First-principles data

formula; case; functional; mode 1 harmonic frequency (6 modes sorted low to high) [1/cm]; mode 2 harmonic frequency (6 modes sorted low to high) [1/cm]; mode 3 harmonic frequency (6 modes sorted low to high) [1/cm]; mode 4 harmonic frequency (6 modes sorted low to high) [1/cm]; mode 5 harmonic frequency (6 modes sorted low to high) [1/cm]; mode 6 harmonic frequency (6 modes sorted low to high) [1/cm]
gaseous TeBr3; name: tellurium tribromide; ωB97X-D3(BJ); 60; 76; 96; 208; 224; 286